Crystal & Space group & Functional & Phonon cutoff energy [meV] \\
\hline
La$_{3}$SnTe$_{2}$ & Immm, no. 71 & r²SCAN & 18 \\
beta-diniobium carbide & P$\bar{3}$1m, no. 162 & r²SCAN & 83 \\